Simulation summary

4H-SiC (space group P63mc), Sc on Si's site next to Ti on Si's site
functional: hybrid DFT (HSE06)
net magnetic moment of the defect with charge 0: 1 μ_B
net magnetic moment of the defect with charge -1: 0 μ_B

cubic yttrium(III) oxide (space group Ia-3), vacant Y site next to Y-site Ge
functional: hybrid DFT (HSE06)
remark: the host may rearrange around Ge_Y–v_Y(+1)
net magnetic moment of the defect with charge +1: 1 μ_B

corundum (aluminium oxide), Al-site La next to Al-site Ca
functional: hybrid DFT (HSE06)
remark: another spin is within 0.1 eV
net magnetic moment of the defect with charge +2: 1 μ_B

wurtzite GaN (space group P63mc), Mg on Ga's site next to a vacancy of Ga
functional: hybrid DFT (HSE06)
remark: the host may rearrange around Mg_Ga–v_Ga(0); Mg_Ga–v_Ga can rearrange into a lower defect
net magnetic moment of the defect with charge 0: 0 μ_B

β-silicon nitride, N-site O next to Si-site Mg
functional: hybrid DFT (HSE06)
remark: the host may rearrange around Mg_Si–O_N(-3)
net magnetic moment of the defect with charge -3: 0 μ_B

ZB gallium(III) arsenide, Ga-on-As antisite defect
functional: hybrid DFT (HSE06)
net magnetic moment of the defect with charge -1: 1 μ_B
net magnetic moment of the defect with charge -2: 0 μ_B

beta-gallia, Ga-site Si next to Ga-site Be
functional: hybrid DFT (HSE06)
net magnetic moment of the defect with charge +1: 1 μ_B
net magnetic moment of the defect with charge 0: 0 μ_B

baddeleyite (zirconium oxide), Zr-site Ca next to O-site C
functional: hybrid DFT (HSE06)
net magnetic moment of the defect with charge +4: 0 μ_B
net magnetic moment of the defect with charge -1: 1 μ_B
net magnetic moment of the defect with charge -2: 0 μ_B
net magnetic moment of the defect with charge -4: 0 μ_B

C (space group Fd-3m), Sn on C's site next to Sn on C's site
functional: hybrid DFT (HSE06)
remark: Sn_C–Sn_C(-2) may not be converged
net magnetic moment of the defect with charge -2: 0 μ_B

zincblende boron nitride, N-site C
functional: hybrid DFT (HSE06)
net magnetic moment of the defect with charge +1: 0 μ_B
net magnetic moment of the defect with charge 0: 1 μ_B
net magnetic moment of the defect with charge -1: 0 μ_B

wurtzite zinc(II) oxide, vacant O site next to Zn-site Si
functional: hybrid DFT (HSE06)
remark: Si_Zn–v_O(+4) may not be converged
net magnetic moment of the defect with charge +4: 0 μ_B

HfZrO4 (space group Pc), Sc on Hf's site next to Si on Hf's site, an ordered alloy
functional: hybrid DFT (HSE06)
remark: the host may rearrange around Sc_Hf–Si_Hf(+1)
net magnetic moment of the defect with charge +1: 2 μ_B